Crystal; Case; Theory; Remark; Log10 of the uptake rate on Ru(0001) over that on Ta2O5 (250 °C); Log10 of the uptake rate on Ru(0001) over that on Ta2O5 (350 °C)
bare Ru(0001) surface relative to amorphous Ta₂O₅ with 4.7 OH nm⁻²; "initial uptake of bis(ethylcyclopentadienyl)ruthenium after the inhibitor 3-hexyne (100 Pa; a full layer wherever it stays), gas-phase precursor at a pressure of 10 Pa"; transition-state theory on r2SCAN+rVV10 (no better than guessing on published processes); "this method missed its lab check on sticking probabilities; first steps on ideal surfaces, not a film's selectivity; one patch of a glass that a learned potential made; the slab has a lower form; this approach missed its lab check on selectivity; uptake on Ru(0001) is rough"; -6.0; -5.0